Computed values

Calculations on Ru on the Ti site at the (131) twin boundary in C54 TiSi2 (one solute per 0.73 nm² of boundary, lattice parameters ordered a < b < c) with RPBE (remark: not checked against measurements) yield a minimum segregation energy over all sites, relative to a substitutional site in bulk TiSi2 (negative if bound) of -0.27 eV.